Computed values

formula	symmetry	system	theory	remark	result
wurtzite AlN	P63mc	Ga on Al's site next to a vacancy of N, charge -2, spin 1/2, about Cs symmetry, nucleus: N with 3 Al at 1.85 to 1.86 Å and 1 Ga at 2.06 Å, 4.3 Å from the atom with the most spin, mean of 2 alike	r2SCAN on HSE06 geometries	in a test radical the isotropic part was over 25% off the all-electron value	isotropic ¹⁴N hyperfine coupling a 9.78 MHz; axial ¹⁴N hyperfine coupling b (A∥ = a + 2b) 1.09 MHz
CH3CH2OH(ads) on CH3-precovered Ru(0001) with a CH3 areal density of 5.9 × 10^14 cm⁻²	-	supercell area of 1.02 nm²	RPBE//rev-vdW-DF2	the same calculation in rev-vdW-DF2 missed its lab check on clean surfaces	adsorption energy (negative if bound) 0.29 eV
MeOH adsorbed on GaN(10-10), with one F on each top Ga and one H on each top N	-	not dissociated, surface concentration 1.01E14 cm-2	rev-vdW-DF2//r2SCAN+rVV10	not checked against measurements	adsorption energy (negative if bound) -0.74 eV
hydroxylated wurtzite ZnO(10-10) with 3.0 terminal OH, 3.0 bridging OH and 3.0 H2O per nm²	-	reaction O-H* + SiH2Cl2 → O-SiH2Cl* + HCl (first ligand exchange), 1.34 nm² supercell	transition-state theory on rev-vdW-DF2//r2SCAN+rVV10	r2SCAN+rVV10 missed its lab check on barriers; a higher saddle may lie on the way	log10 of the rate of crossing the barrier in s⁻¹ (from the gas at 1 Torr, per free site, 100 °C) 1.8; log10 of the rate of crossing the barrier in s⁻¹ (from the gas at 1 Torr, per free site, 200 °C) 1.7; log10 of the rate of crossing the barrier in s⁻¹ (from the gas at 1 Torr, per free site, 300 °C) 1.6; log10 of the rate of crossing the barrier in s⁻¹ (from the gas at 1 Torr, per free site, 400 °C) 1.6; log10 of the rate constant of crossing the barrier in s⁻¹ (from the adsorbed state, 100 °C) 4.1; log10 of the rate constant of crossing the barrier in s⁻¹ (from the adsorbed state, 200 °C) 6.1
single C atom inserted into amorphous Ta2N	-	single cell, highest saddle of the easiest percolating path, local environment Ta(2.00), Ta(2.03), Ta(2.18), Ta(2.42) Å, no ZPE	r²SCAN	not checked against measurements; a most stable site has a host atom moved to another place, and a lower one may have been missed; an unconverged hop may be higher; for H in metallic glasses such barriers are mostly above the measured ones; a learned potential made the glass	activation energy of diffusion 3.16 eV
Si0.5Ge0.5(100)-(2×1), with one H on each dimer atom	-	etch step (*Si)SiH3 + *Ge-H → *Si-*Ge + SiH4(g) (SiH4 leaving, with a neighbour's H; once the site has reacted with 2 H2), at the Si that starts bonded to H at 1.48, H at 1.49, H at 1.49 and Si at 2.35 Å, whose 2.35 Å bond breaks, 1.22 nm² cell	rev-vdW-DF2//r2SCAN+rVV10	not checked against measurements; may include the relief of strain in an etched pit; one random arrangement of the alloy	reaction energy (to the adsorbed products, before desorption) 1.69 eV
Si(100)-(2×1), with one H on each dimer atom	-	band of the N-C stretch of CH2 bonded to C and N (mixed with the C-C stretch of CH3 bonded to C; the lower in wavenumber of 2 such; one mode per cell) at the reacting site after the step Si-H* + Hf(NEt2)4 → Si-Hf(NEt2)3* + HNEt2, 1.2 nm² cell	rev-vdW-DF2	the product may have lower forms	harmonic wavenumber 850 cm-1
4H-SiC	P63mc	Cl on C's site next to N on C's site, 4H polytype, charge -1, spin 1/2, on the hexagonal site of C and the hexagonal site of C, about C1 symmetry, nucleus: Si with 3 C at 1.83 to 1.84 Å and 1 Cl at 2.43 Å, with the most spin	r2SCAN on HSE06 geometries	-	net spin on the atom (in its Voronoi cell) 0.299 electrons
gaseous AlMe3(CO)	-	name: carbonyltrimethylaluminium	binary-encounter-Bethe (BEB) theory on G0W0 levels//ωB97X-D3(BJ)	not checked against measurements	total electron-impact ionization cross section at 10 eV 0.0597 Å²; total electron-impact ionization cross section at 12 eV 0.674 Å²; total electron-impact ionization cross section at 15 eV 2.46 Å²; total electron-impact ionization cross section at 20 eV 6.14 Å²; total electron-impact ionization cross section at 30 eV 11.5 Å²; total electron-impact ionization cross section at 50 eV 15.5 Å²
tantalum heminitride	#162	interstitial S, alternative low-energy S site with 6 Ta + 1 N neighbours, host N atoms pushed off their lattice sites, 2.07 Å from the closest ideal Ta site	r²SCAN	rough, from a coarse k-mesh	relaxation volume 13.3 Å³
the product complex of the gas-phase ligand exchange Al(C2H5)2(CH3) + Zn(C2H5)2 → Al(C2H5)3 + Zn(C2H5)(CH3)	-	singlet	ωB97X-D3(BJ)	-	Al-C distance (bond that the reaction breaks) 2.17 Å; Al-C Mayer bond order (bond that the reaction breaks) 0.51; Zn-C distance (bond that the reaction breaks) 3.72 Å; Zn-C Mayer bond order (bond that the reaction breaks) 0.00; Al-C distance (bond that the reaction forms) 1.97 Å; Al-C Mayer bond order (bond that the reaction forms) 1.07
diamond-cubic Ge	Fd-3m	P on Ge's site next to a vacancy of Ge, net spin 1 μB at charge -2 and 0 μB at charge -3	HISS	such values missed their lab check	emission width at 0 K (hole capture at charge -3) 0.05 eV
amorphous In-Zn mixed oxide with a molar In-to-Zn ratio of 2:1	-	O atom (of those within 4 Å) whose 1s level changes most at an O vacancy holding one H (charge +1)	LAK ΔSCF on r2SCAN geometries	not checked against measurements; a learned potential made the glass; without the cell's charged background, about 0.2 eV higher per unit of positive charge; some sites aren't minima in HSE06; some sites include a lasting rearrangement of the glass	core-level O 1s binding-energy shift (relative to its element's mean in the defect-free film, mean over 24 sites) 0.18 eV; core-level O 1s binding-energy shift (relative to its element's mean in the defect-free film, lowest of 24 sites) -0.54 eV; core-level O 1s binding-energy shift (relative to its element's mean in the defect-free film, highest of 24 sites) 0.73 eV; core-level O 1s binding-energy shift (relative to its element's mean in the defect-free film, mean over the 6 sites where it's bonded to 3 In) -0.02 eV; core-level O 1s binding-energy shift (relative to its element's mean in the defect-free film, mean over the 6 sites where it's bonded to 3 In and 1 Zn) 0.37 eV; core-level O 1s binding-energy shift (relative to its element's mean in the defect-free film, mean over the 7 sites where it's bonded to 4 In) 0.35 eV
vdW bilayer of Al2Te3 with α-In2Se3-type layers stacked AcBbA BcCaB and their four-coordinate sides in contact	-	stacking listed bottom to top, anions in uppercase	optB86b-vdW	not checked against measurements	valence band maximum relative to the vacuum above -5.666 eV; conduction band minimum relative to the vacuum above -4.899 eV
β-ZrF4(100) with one added ZrF4 unit	-	ligand transfer F* + B(CH3)3 → CH3* + BF(CH3)2, which hands CH3 to the added Zr atom (originally bonded to 6 F), 1.54 nm² supercell	r2SCAN+rVV10	-	zero-point correction to the activation barrier (from the adsorbed state) 0.01 eV; zero-point correction to the transition-state energy (relative to the separated reactants) 0.07 eV; zero-point correction to the adsorption energy before reaction 0.05 eV; zero-point correction to the reaction energy (from the separated reactants to the separated products) -0.03 eV
single interstitial In atom in a-NbN	-	initial guess: largest voids, structure relaxed, mean across sites	r²SCAN	this method missed its lab check; a learned potential made the glass; other atoms move most in some hops; an estimate, as the glass settled further at some sites; the glass settled further at some sites; single hops understate the barrier to diffusion	solution energy at the easiest hop's saddle (against bulk In) 3.66 eV
single N atom adsorbed on the pristine β-Si3N4(0001) surface	-	-	rev-vdW-DF2	the same calculation in r2SCAN+rVV10 missed its lab check on barriers; it may sink or react before it hops; the surface is metastable, as it has a lower form	hopping diffusion barrier in the easiest direction 2.332 eV
hydroxylated monoclinic ZrO2(001) with a bridging OH coverage of 7.5 per nm², in which 3.7 OH per nm² have been replaced by Cl	-	reaction OH(surface) + HCl(g) → Cl(surface) + H2O(g), 1.07 nm² supercell	r2SCAN+rVV10	not checked against measurements	mean reaction energy (from zero up to this coverage) -0.01 eV; mean reaction energy (from 1.9 per nm² up to this coverage) -0.01 eV
uncovered (0001) face of cobalt	-	band of the Co-Mo stretch of Mo bonded to two Cl, four Co and O (mixed with the motion of the slab's own bonds; symmetric Co-O stretch of O bonded to two Co and Mo; one mode per cell) at the reacting site after the step MoO2Cl2 → MoOCl2* + O*, 0.8 nm² surface cell	PBEsol	the product may have lower forms	mean length of the stretching bonds 2.195 Å
the aqueous cleavage of the Si-O bond of Si(OH)3-OH by OH⁻	-	6 further explicit waters, etchant at 1 mol/L, associative path	r2SCAN-D4/SMD//B3LYP-D4	this method missed its lab check; the change with temperature is unreliable	log10 of the Eyring rate per bond in s⁻¹ (80 °C, 1 mol/L of etchant) 4.1
regular Hf–O bond near the interface between amorphous SiO2 and amorphous HfO2 on top of it	-	2.1 Å into the amorphous HfO2 from interface 1, total charge 0, reaction: among the atoms of Hf-O + NH3, a step that breaks Hf-O, Hf-O, Hf-O, Hf-O, Hf-O, Hf-O, Hf-O and N-H and forms Hf-O, Hf-N, Hf-O and O-H	r2SCAN+rVV10	one path at one site in one model; a more direct path may be much lower; an end point may not be fully relaxed; the climb out of an intermediate well exceeds this barrier; more than one step, with one saddle converged; not checked against measurements	reverse barrier 0.06 eV
HfZrO4	Pc	Cr on Hf's site, net spin 1 μB at charge +1 and 2 μB at charge 0	HSE06	such values missed their lab check	relaxation energy (charge +1, from the geometry of charge 0) 1.19 eV; Huang Rhys factor (charge +1, from the geometry of charge 0) 34; effective phonon energy (charge +1, along the +1/0 configuration coordinate) 30 meV; relaxation energy (charge 0, from the geometry of charge +1) 1.33 eV; Huang Rhys factor (charge 0, from the geometry of charge +1) 40; effective phonon energy (charge 0, along the +1/0 configuration coordinate) 29 meV
bixbyite In2O3	Ia-3	Ga on In's site next to interstitial O, charge +1, spin 1/2, on the In site with 6 O at a mean 2.19 Å, about C1 symmetry, nucleus: O with 1 O at 1.32 Å, 1 Ga at 2.01 Å and 1 In at 2.43 Å, part of the defect and with the most spin	DD-PBE0 on HSE06 geometries	-	isotropic ¹⁷O hyperfine coupling a -47.2 MHz; axial ¹⁷O hyperfine coupling b (A∥ = a + 2b) -99.1 MHz; quadrupole coupling eQVzz/h of ¹⁷O 14.4 MHz; net spin on the atom (in its Voronoi cell) 0.559 electrons
stibnite diantimony trisulfide	#62	interstitial Zn	DD-RSH-CAM	a lower state may be missing; this method missed its lab check	transition level above valence band (+2/0) 1.12 eV; transition level below conduction band (+2/0) 0.69 eV